r2SCAN+rVV10 gives amorphous Si13Sb20Te35Se32 (remark: a learned potential made the glass; its conductivities tend to be high) a Cahill-Pohl minimum thermal conductivity at 300 K of 0.24 W/(m K), a Cahill-Pohl minimum thermal conductivity at high temperature of 0.24 W/(m K), a longitudinal speed of sound of 2.19 km/s and a transverse speed of sound of 1.17 km/s.

r2SCAN+rVV10 gives amorphous Ge33Te40Se27 (remark: a learned potential made the glass; its conductivities tend to be high) a Cahill-Pohl minimum thermal conductivity at 300 K of 0.26 W/(m K), a Cahill-Pohl minimum thermal conductivity at high temperature of 0.26 W/(m K), a longitudinal speed of sound of 2.27 km/s and a transverse speed of sound of 1.23 km/s.

r2SCAN+rVV10 gives amorphous Si44N23H33 (mass density 2.417 g cm⁻³) (remark: a learned potential made the glass) a Cahill-Pohl minimum thermal conductivity at 300 K of 1.4 W/(m K), a Cahill-Pohl minimum thermal conductivity at high temperature of 1.9 W/(m K), a longitudinal speed of sound of 7.95 km/s and a transverse speed of sound of 4.44 km/s.

r2SCAN+rVV10 predicts that amorphous As18Sb24Se58 (remark: a learned potential made the glass; its conductivities tend to be high) has a Cahill-Pohl minimum thermal conductivity at 300 K of 0.25 W/(m K), a Cahill-Pohl minimum thermal conductivity at high temperature of 0.26 W/(m K), a longitudinal speed of sound of 2.17 km/s and a transverse speed of sound of 1.14 km/s.

r2SCAN+rVV10 predicts that amorphous N38H30B17Si15 at 2.367 g/cm³ (remark: a learned potential made the glass) has a Cahill-Pohl minimum thermal conductivity at 300 K of 1.7 W/(m K), a Cahill-Pohl minimum thermal conductivity at high temperature of 2.6 W/(m K), a longitudinal speed of sound of 8.97 km/s and a transverse speed of sound of 5.01 km/s.

r2SCAN+rVV10 predicts that amorphous 69HfO2·31SiO2 (remark: a learned potential made the glass) has a Cahill-Pohl minimum thermal conductivity at 300 K of 0.89 W/(m K), a Cahill-Pohl minimum thermal conductivity at high temperature of 0.98 W/(m K), a longitudinal speed of sound of 4.63 km/s and a transverse speed of sound of 2.52 km/s.

r2SCAN+rVV10 gives amorphous 95.8SiO2·4.2P2O5 (remark: a learned potential made the glass) a Cahill-Pohl minimum thermal conductivity at 300 K of 0.98 W/(m K), a Cahill-Pohl minimum thermal conductivity at high temperature of 1.1 W/(m K), a longitudinal speed of sound of 5.53 km/s and a transverse speed of sound of 3.34 km/s.

r2SCAN+rVV10 predicts that amorphous Ge9Te84S7 (remark: a learned potential made the glass; its conductivities tend to be high) has a Cahill-Pohl minimum thermal conductivity at 300 K of 0.23 W/(m K), a Cahill-Pohl minimum thermal conductivity at high temperature of 0.23 W/(m K), a longitudinal speed of sound of 2.17 km/s and a transverse speed of sound of 1.15 km/s.

r2SCAN+rVV10 predicts that amorphous Ge50Si50 oxide (remark: a learned potential made the glass) has a Cahill-Pohl minimum thermal conductivity at 300 K of 0.84 W/(m K), a Cahill-Pohl minimum thermal conductivity at high temperature of 0.91 W/(m K), a longitudinal speed of sound of 4.63 km/s and a transverse speed of sound of 2.81 km/s.

r2SCAN+rVV10 gives amorphous 35.1Ta2O5-25.7BaO-23TiO2-16.2ZrO2 (mol%) (remark: a learned potential made the glass) a Cahill-Pohl minimum thermal conductivity at 300 K of 0.77 W/(m K), a Cahill-Pohl minimum thermal conductivity at high temperature of 0.83 W/(m K), a longitudinal speed of sound of 4.29 km/s and a transverse speed of sound of 2.24 km/s.

r2SCAN+rVV10 gives amorphous Ge32Sb27Se41 (remark: a learned potential made the glass; its conductivities tend to be high) a Cahill-Pohl minimum thermal conductivity at 300 K of 0.33 W/(m K), a Cahill-Pohl minimum thermal conductivity at high temperature of 0.34 W/(m K), a longitudinal speed of sound of 2.69 km/s and a transverse speed of sound of 1.50 km/s.

r2SCAN+rVV10 gives amorphous As13Sb10Te53Se24 (remark: a learned potential made the glass; its conductivities tend to be high) a Cahill-Pohl minimum thermal conductivity at 300 K of 0.23 W/(m K), a Cahill-Pohl minimum thermal conductivity at high temperature of 0.24 W/(m K), a longitudinal speed of sound of 2.15 km/s and a transverse speed of sound of 1.13 km/s.

r2SCAN+rVV10 gives amorphous C54B26Si11N9 at 2.165 g/cm³ (remark: a learned potential made the glass) a Cahill-Pohl minimum thermal conductivity at 300 K of 1.6 W/(m K), a Cahill-Pohl minimum thermal conductivity at high temperature of 2.6 W/(m K), a longitudinal speed of sound of 10.5 km/s and a transverse speed of sound of 6.09 km/s.

r2SCAN+rVV10 predicts that amorphous As28Sb10Te38Se24 (remark: a learned potential made the glass; its conductivities tend to be high) has a Cahill-Pohl minimum thermal conductivity at 300 K of 0.25 W/(m K), a Cahill-Pohl minimum thermal conductivity at high temperature of 0.25 W/(m K), a longitudinal speed of sound of 2.21 km/s and a transverse speed of sound of 1.18 km/s.

r2SCAN+rVV10 predicts that amorphous 42.7La2O3-16.2Nb2O5-29.1HfO2-12Bi2O3 (mol%) (remark: a learned potential made the glass) has a Cahill-Pohl minimum thermal conductivity at 300 K of 0.71 W/(m K), a Cahill-Pohl minimum thermal conductivity at high temperature of 0.77 W/(m K), a longitudinal speed of sound of 4.18 km/s and a transverse speed of sound of 2.17 km/s.

r2SCAN+rVV10 predicts that amorphous 70.8ZnO-12.4Al2O3-11.2WO3-5.6MgO (mol%) (remark: a learned potential made the glass) has a Cahill-Pohl minimum thermal conductivity at 300 K of 0.97 W/(m K), a Cahill-Pohl minimum thermal conductivity at high temperature of 1.1 W/(m K), a longitudinal speed of sound of 5.13 km/s and a transverse speed of sound of 2.59 km/s.

r2SCAN+rVV10 gives amorphous Ge46In6Se48 (remark: a learned potential made the glass; its conductivities tend to be high) a Cahill-Pohl minimum thermal conductivity at 300 K of 0.39 W/(m K), a Cahill-Pohl minimum thermal conductivity at high temperature of 0.40 W/(m K), a longitudinal speed of sound of 3.00 km/s and a transverse speed of sound of 1.65 km/s.

r2SCAN+rVV10 predicts that amorphous Ge9Sb16Se75 (remark: a learned potential made the glass; its conductivities tend to be high) has a Cahill-Pohl minimum thermal conductivity at 300 K of 0.25 W/(m K), a Cahill-Pohl minimum thermal conductivity at high temperature of 0.26 W/(m K), a longitudinal speed of sound of 2.16 km/s and a transverse speed of sound of 1.16 km/s.

r2SCAN+rVV10 gives amorphous As27Te73 (remark: a learned potential made the glass; its conductivities tend to be high) a Cahill-Pohl minimum thermal conductivity at 300 K of 0.23 W/(m K), a Cahill-Pohl minimum thermal conductivity at high temperature of 0.23 W/(m K), a longitudinal speed of sound of 2.12 km/s and a transverse speed of sound of 1.12 km/s.

r2SCAN+rVV10 gives amorphous Ta71Al18Ba11 oxide (remark: a learned potential made the glass) a Cahill-Pohl minimum thermal conductivity at 300 K of 0.76 W/(m K), a Cahill-Pohl minimum thermal conductivity at high temperature of 0.81 W/(m K), a longitudinal speed of sound of 4.08 km/s and a transverse speed of sound of 2.24 km/s.

r2SCAN+rVV10 gives amorphous 69.5ZrO2-23.5TiO2-7Bi2O3 (mol%) (remark: a learned potential made the glass) a Cahill-Pohl minimum thermal conductivity at 300 K of 1.0 W/(m K), a Cahill-Pohl minimum thermal conductivity at high temperature of 1.1 W/(m K), a longitudinal speed of sound of 5.53 km/s and a transverse speed of sound of 2.82 km/s.

r2SCAN+rVV10 gives amorphous As37Te29Se34 (remark: a learned potential made the glass; its conductivities tend to be high) a Cahill-Pohl minimum thermal conductivity at 300 K of 0.25 W/(m K), a Cahill-Pohl minimum thermal conductivity at high temperature of 0.25 W/(m K), a longitudinal speed of sound of 2.18 km/s and a transverse speed of sound of 1.15 km/s.

r2SCAN+rVV10 predicts that amorphous 57.6Ta2O5-30.5HfO2-11.9Y2O3 (mol%) (remark: a learned potential made the glass) has a Cahill-Pohl minimum thermal conductivity at 300 K of 0.80 W/(m K), a Cahill-Pohl minimum thermal conductivity at high temperature of 0.87 W/(m K), a longitudinal speed of sound of 4.31 km/s and a transverse speed of sound of 2.28 km/s.

r2SCAN+rVV10 gives amorphous In17Se83 (remark: a learned potential made the glass; its conductivities tend to be high) a Cahill-Pohl minimum thermal conductivity at 300 K of 0.28 W/(m K), a Cahill-Pohl minimum thermal conductivity at high temperature of 0.28 W/(m K), a longitudinal speed of sound of 2.32 km/s and a transverse speed of sound of 1.26 km/s.

r2SCAN+rVV10 predicts that amorphous 23.5In2O3·43.2SnO2·33.3ZnO (remark: a learned potential made the glass) has a Cahill-Pohl minimum thermal conductivity at 300 K of 0.92 W/(m K), a Cahill-Pohl minimum thermal conductivity at high temperature of 1.0 W/(m K), a longitudinal speed of sound of 5.11 km/s and a transverse speed of sound of 2.52 km/s.

r2SCAN+rVV10 gives amorphous Si0.86Y0.14O0.397N1.022 (remark: a learned potential made the glass) a Cahill-Pohl minimum thermal conductivity at 300 K of 1.4 W/(m K), a Cahill-Pohl minimum thermal conductivity at high temperature of 1.9 W/(m K), a longitudinal speed of sound of 8.34 km/s and a transverse speed of sound of 4.73 km/s.

r2SCAN+rVV10 gives amorphous Ta76Ti14Si10 oxide (remark: a learned potential made the glass) a Cahill-Pohl minimum thermal conductivity at 300 K of 0.78 W/(m K), a Cahill-Pohl minimum thermal conductivity at high temperature of 0.84 W/(m K), a longitudinal speed of sound of 4.07 km/s and a transverse speed of sound of 2.27 km/s.

r2SCAN+rVV10 predicts that amorphous Si64Al36 oxynitride with 55% N (remark: a learned potential made the glass) has a Cahill-Pohl minimum thermal conductivity at 300 K of 1.5 W/(m K), a Cahill-Pohl minimum thermal conductivity at high temperature of 2.0 W/(m K), a longitudinal speed of sound of 8.64 km/s and a transverse speed of sound of 4.94 km/s.

r2SCAN+rVV10 predicts that amorphous As16Se84 (remark: a learned potential made the glass; its conductivities tend to be high) has a Cahill-Pohl minimum thermal conductivity at 300 K of 0.24 W/(m K), a Cahill-Pohl minimum thermal conductivity at high temperature of 0.25 W/(m K), a longitudinal speed of sound of 2.09 km/s and a transverse speed of sound of 1.10 km/s.

r2SCAN+rVV10 predicts that amorphous 36.1Al2O3-63.9TiO2 (mol%) (remark: a learned potential made the glass) has a Cahill-Pohl minimum thermal conductivity at 300 K of 1.3 W/(m K), a Cahill-Pohl minimum thermal conductivity at high temperature of 1.7 W/(m K), a longitudinal speed of sound of 7.33 km/s and a transverse speed of sound of 3.85 km/s.

r2SCAN+rVV10 gives amorphous Si68H32 (mass density 1.885 g cm⁻³) (remark: a learned potential made the glass; the alloy has partly unmixed) a Cahill-Pohl minimum thermal conductivity at 300 K of 0.97 W/(m K), a Cahill-Pohl minimum thermal conductivity at high temperature of 1.1 W/(m K), a longitudinal speed of sound of 6.11 km/s and a transverse speed of sound of 3.58 km/s.

r2SCAN+rVV10 predicts that amorphous 68.4SnO2·18.4Ga2O3·13.2In2O3 (remark: a learned potential made the glass) has a Cahill-Pohl minimum thermal conductivity at 300 K of 0.99 W/(m K), a Cahill-Pohl minimum thermal conductivity at high temperature of 1.1 W/(m K), a longitudinal speed of sound of 5.39 km/s and a transverse speed of sound of 2.76 km/s.